| formula | symmetry | experimental value | method | result |
|---|---|---|---|---|
| rhombohedral Bi2O3 | R3 | Bi2O3 (P21/c): cohesive energy 3.5977 eV per atom (298 K, enthalpy of atomisation at 298.15 K); Bi2O3 (bismite, P21/c): density 9 g/cm³ | r2SCAN | ρ 7.76 g/cm^3; formation energy ΔEcp relative to the most competing phases 135 meV per atom; cohesive energy (E_coh) 3.77 eV atom⁻¹ |
| monoclinic Dy2PdGeO6 | P21/m | - | r2SCAN | ρ 7.63 g/cm^3; formation energy ΔEcp relative to the most competing phases 120 meV per atom |
| orthorhombic Cr2InAs3 | Pmn21 | - | r2SCAN+rVV10 | ρ 6.13 g/cm^3; formation energy ΔEcp relative to the most competing phases 93 meV per atom; cohesive energy (E_coh) 3.52 eV atom⁻¹; electronic density of states at the Fermi level N(EF) 0.15 per eV per atom |
| CaNiScO4 | P2/c | - | r2SCAN+U | ρ 3.90 g/cm^3; formation energy ΔEcp relative to the most competing phases 50 meV per atom |
| rhombohedral GeTe | - | density 6.2 g/cm³ (rhombohedral, low-temperature, experimental density), cohesive energy 589 kJ/mol, or 3.05 eV per atom (heats of formation) | r2SCAN+rVV10 | ρ 6.11 g/cm^3; formation energy ΔEcp relative to the most competing phases 24 meV per atom; cohesive energy (E_coh) 3.31 eV atom⁻¹ |
| ZnCo2MnO4 | Pm | - | r2SCAN+U | ρ 5.12 g/cm^3; formation energy ΔEcp relative to the most competing phases 16 meV per atom |
| rhombohedral Y6Co13Cu5 | R-3m | - | PBEsol | ρ 7.95 g/cm^3; formation energy ΔEcp relative to the most competing phases 9 meV per atom; electronic density of states at the Fermi level N(EF) 0.98 per eV per atom |
| trigonal Co2FeNb3Te6 | P31m | - | r2SCAN+rVV10 | ρ 7.04 g/cm^3; formation energy ΔEcp relative to the most competing phases 62 meV per atom; cohesive energy (E_coh) 4.58 eV atom⁻¹ |
| orthorhombic Ir2SnB | Pmmn | - | r2SCAN | ρ 14.66 g/cm^3; formation energy ΔEcp relative to the most competing phases 51 meV per atom; cohesive energy (E_coh) 6.17 eV atom⁻¹; electronic density of states at the Fermi level N(EF) 0.32 per eV per atom |
| monoclinic GaSiO2(BO3) | P21 | - | r2SCAN | ρ 3.92 g/cm^3; formation energy ΔEcp relative to the most competing phases 57 meV per atom; cohesive energy (E_coh) 6.03 eV atom⁻¹ |
| orthorhombic Co2PtCu2 | Pmma | - | r2SCAN | ρ 12.11 g/cm^3; formation energy ΔEcp relative to the most competing phases 45 meV per atom; cohesive energy (E_coh) 4.66 eV atom⁻¹; electronic density of states at the Fermi level N(EF) 0.57 per eV per atom |
| hexagonal Mg19SiN10Te2 | P63/mmc | - | r2SCAN | ρ 3.11 g/cm^3; cohesive energy (E_coh) 3.54 eV atom⁻¹ |
| orthorhombic SrCaPd2O5 | P21212 | - | r2SCAN | ρ 5.41 g/cm^3; cohesive energy (E_coh) 4.64 eV atom⁻¹ |
| monoclinic Mg3Mn2N4 | C2/m | - | r2SCAN | ρ 4.17 g/cm^3; formation energy ΔEcp relative to the most competing phases 110 meV per atom; cohesive energy (E_coh) 4.14 eV atom⁻¹; electronic density of states at the Fermi level N(EF) 0.09 per eV per atom |
| ThMnAlGe | Cmcm | - | r2SCAN | ρ 7.80 g/cm^3; formation energy ΔEcp relative to the most competing phases 87 meV per atom; cohesive energy (E_coh) 4.69 eV atom⁻¹; electronic density of states at the Fermi level N(EF) 0.53 per eV per atom |
| tetragonal Ba2(AsO4)F | I-42d | - | r2SCAN | ρ 4.93 g/cm^3; formation energy ΔEcp relative to the most competing phases 55 meV per atom; cohesive energy (E_coh) 5.18 eV atom⁻¹ |
| orthorhombic ZrTiVO6 | Pna21 | - | r2SCAN+U | ρ 5.05 g/cm^3; formation energy ΔEcp relative to the most competing phases 22 meV per atom |
| triclinic CuGe2O5 | P1 | - | r2SCAN | ρ 6.18 g/cm^3; formation energy ΔEcp relative to the most competing phases 24 meV per atom; cohesive energy (E_coh) 4.76 eV atom⁻¹ |
| Sr3YFeN4 | P21/m | - | r2SCAN | ρ 4.73 g/cm^3; formation energy ΔEcp relative to the most competing phases 49 meV per atom; cohesive energy (E_coh) 4.72 eV atom⁻¹; electronic density of states at the Fermi level N(EF) 0.05 per eV per atom |
| La3As4 | P-1 | - | r2SCAN+rVV10 | ρ 5.96 g/cm^3; formation energy ΔEcp relative to the most competing phases 41 meV per atom; cohesive energy (E_coh) 5.11 eV atom⁻¹; electronic density of states at the Fermi level N(EF) 0.03 per eV per atom |
| TaVWCrAgAl | P3m1 | - | r2SCAN | ρ 10.59 g/cm^3; formation energy ΔEcp relative to the most competing phases 52 meV per atom; cohesive energy (E_coh) 5.20 eV atom⁻¹; electronic density of states at the Fermi level N(EF) 0.25 per eV per atom |
| HoMnFeGaC | C2/m | - | r2SCAN | ρ 8.10 g/cm^3; formation energy ΔEcp relative to the most competing phases 47 meV per atom; electronic density of states at the Fermi level N(EF) 0.41 per eV per atom |
| Mn2GaSb | P4/nmm | - | r2SCAN | ρ 5.73 g/cm^3; formation energy ΔEcp relative to the most competing phases 187 meV per atom; cohesive energy (E_coh) 3.01 eV atom⁻¹; electronic density of states at the Fermi level N(EF) 0.18 per eV per atom |
| rhombohedral SrRh2Se4 | R-3m | - | r2SCAN | ρ 6.39 g/cm^3; formation energy ΔEcp relative to the most competing phases 206 meV per atom; cohesive energy (E_coh) 4.09 eV atom⁻¹ |
| cubic Au2S | Pn-3m | density 11 g/cm³ (cubic, 298 K) | r2SCAN+rVV10 | ρ 9.77 g/cm^3; cohesive energy (E_coh) 3.60 eV atom⁻¹ |
| rhombohedral YCuO3 | R-3c | - | r2SCAN+U | ρ 6.24 g/cm^3 |
| trigonal MoSbS4 | P3 | - | r2SCAN+rVV10 | ρ 4.42 g/cm^3; formation energy ΔEcp relative to the most competing phases 70 meV per atom; cohesive energy (E_coh) 4.08 eV atom⁻¹; electronic density of states at the Fermi level N(EF) 0.31 per eV per atom |
| scheelite ThGeO4 | - | density 7.98 g/cm³ (scheelite (α), directly measured density) | r2SCAN | ρ 7.99 g/cm^3; formation energy ΔEcp relative to the most competing phases -8 meV per atom; cohesive energy (E_coh) 6.54 eV atom⁻¹ |
| tetragonal SrC2 | I4/mcm | SrC2 (I4/mmm): density 3.19 g/cm³ (pycnometry) | r2SCAN | ρ 3.57 g/cm^3; formation energy ΔEcp relative to the most competing phases 262 meV per atom; cohesive energy (E_coh) 5.56 eV atom⁻¹ |
| tetragonal CuZn2O3 | P42/mmc | - | r2SCAN | ρ 5.83 g/cm^3; formation energy ΔEcp relative to the most competing phases 49 meV per atom; cohesive energy (E_coh) 3.86 eV atom⁻¹ |
| rhombohedral Cu3Si3B2 | R-3 | - | r2SCAN | ρ 4.66 g/cm^3; formation energy ΔEcp relative to the most competing phases 210 meV per atom; cohesive energy (E_coh) 4.60 eV atom⁻¹; electronic density of states at the Fermi level N(EF) 0.21 per eV per atom |
| orthorhombic TaCO4 | Immm | - | r2SCAN+rVV10 | ρ 5.72 g/cm^3; formation energy ΔEcp relative to the most competing phases 158 meV per atom; cohesive energy (E_coh) 6.76 eV atom⁻¹ |